First-principles data

ωB97M-V/SMD//B3LYP-D4 gives the second transition state in the aqueous cleavage of the Ge-Si bond of Ge(SiH3)(OH)2-SiH3 (a cluster model of SiGe) by HF with acetic acid (3 further explicit waters, etchant at 1 mol/L, its parts already together, associative path; at this point: Ge-Si breaks and H transfer) a Wiberg bond index (WBI) for the Ge-Si bond to the departing group of 0.10, a central Ge atomic charge (IAO) of 1.33 e and a leaving Si atom charge (IAO) of -0.19 e.
ωB97M-V/SMD//B3LYP-D4 gives the third transition state in the aqueous oxidation of the Ge-Si bond of Ge(SiH3)(OH)2-SiH3 (a cluster model of SiGe) by HO2⁻ (3 further explicit waters, etchant at 1 mol/L, multistep oxidation; at this point: Ge-Si breaks) a Wiberg bond index (WBI) for the Ge-Si bond to the departing group of 0.30, a central Ge atomic charge (IAO) of 0.52 e and a leaving Si atom charge (IAO) of 0.88 e.
ωB97M-V/SMD//B3LYP-D4 gives the first transition state in the aqueous oxidation of the Ge-Si bond of GeH2(OH)-SiH3 (a cluster model of SiGe) by HO2⁻ (3 further explicit waters, etchant at 1 mol/L, multistep oxidation; at this point: Si-O forms and H transfer) a Wiberg bond index (WBI) for the Ge-Si bond to the departing group of 0.97, a central Ge atomic charge (IAO) of 0.64 e and a leaving Si atom charge (IAO) of 0.44 e.
ωB97M-V/SMD//B3LYP-D4 gives the first intermediate in the aqueous oxidation of the Ge-Si bond of Ge(SiH3)(OH)2-SiH3 (a cluster model of SiGe) by H2O2 (6 further explicit waters, etchant at 1 mol/L, multistep oxidation; at this point: with the bond whole) a Wiberg bond index (WBI) for the Ge-Si bond to the departing group of 0.34, a central Ge atomic charge (IAO) of 0.50 e and a leaving Si atom charge (IAO) of 0.86 e.
ωB97M-V/SMD//B3LYP-D4 predicts that the first transition state in the aqueous oxidation of the Ge-Si bond of Ge(SiH3)(OH)2-SiH3 (a cluster model of SiGe) by H2O2 with HCl (3 further explicit waters, etchant at 1 mol/L, its parts already together, multistep oxidation; at this point: Si-O forms, Ge-Si breaks and 2 H transfers) has a Wiberg bond index (WBI) for the Ge-Si bond to the departing group of 0.71, a central Ge atomic charge (IAO) of 0.69 e and a leaving Si atom charge (IAO) of 0.70 e.
ωB97M-V/SMD//B3LYP-D4 predicts that the second intermediate in the aqueous cleavage of the Ge-Si bond of Ge(SiH3)(OH)2-SiH3 (a cluster model of SiGe) by HF with H3O⁺ (3 further explicit waters, etchant at 1 mol/L, its parts already together, associative path; at this point: with the bond broken and a new group on the center) has a Wiberg bond index (WBI) for the Ge-Si bond to the departing group of 0.04, a central Ge atomic charge (IAO) of 1.35 e, a leaving Si atom charge (IAO) of -0.24 e and a Ge–F Wiberg index for the newly created bond of 0.63.
ωB97M-V/SMD//B3LYP-D4 predicts that the second transition state in the aqueous oxidation of the Ge-Si bond of Ge(SiH3)2F-SiH3 (a cluster model of SiGe) by peracetic acid (3 further explicit waters, etchant at 1 mol/L, multistep oxidation; at this point: Ge-O forms, Ge-Si breaks, O-O breaks and H transfer) has a Wiberg bond index (WBI) for the Ge-Si bond to the departing group of 0.73, a central Ge atomic charge (IAO) of 0.26 e, a leaving Si atom charge (IAO) of 0.70 e and a bond order (Wiberg) of the nascent Ge–O bond of 0.13.
ωB97M-V/SMD//B3LYP-D4 gives the third intermediate in the aqueous cleavage of the Ge-Si bond of Ge(SiH3)F2-SiH3 (a cluster model of SiGe) by HF2⁻ (3 further explicit waters, etchant at 1 mol/L, associative path; at this point: adduct) a Wiberg bond index (WBI) for the Ge-Si bond to the departing group of 0.87, a central Ge atomic charge (IAO) of 1.09 e and a leaving Si atom charge (IAO) of 0.32 e.
ωB97M-V/SMD//B3LYP-D4 predicts that the first transition state in the aqueous oxidation of the Ge-Si bond of Ge(OH)3-SiH3 (a cluster model of SiGe) by HO2⁻ (3 further explicit waters, etchant at 1 mol/L, multistep oxidation; at this point: Si-O forms) has a Wiberg bond index (WBI) for the Ge-Si bond to the departing group of 0.89, a central Ge atomic charge (IAO) of 1.31 e and a leaving Si atom charge (IAO) of 0.45 e.
ωB97M-V/SMD//B3LYP-D4 gives the second intermediate in the aqueous oxidation of the Ge-Si bond of Ge(SiH3)(OH)2-SiH3 (a cluster model of SiGe) by H2O2 (2 further explicit waters, etchant at 1 mol/L, multistep oxidation; at this point: with the bond whole) a Wiberg bond index (WBI) for the Ge-Si bond to the departing group of 0.42, a central Ge atomic charge (IAO) of 0.59 e and a leaving Si atom charge (IAO) of 0.83 e.
ωB97M-V/SMD//B3LYP-D4 gives the first intermediate in the aqueous oxidation of the Ge-Si bond of Ge(OH)3-SiH3 (a cluster model of SiGe) by peracetic acid (3 further explicit waters, etchant at 1 mol/L, multistep oxidation; at this point: with the bond whole) a Wiberg bond index (WBI) for the Ge-Si bond to the departing group of 0.84, a central Ge atomic charge (IAO) of 1.25 e and a leaving Si atom charge (IAO) of 0.58 e.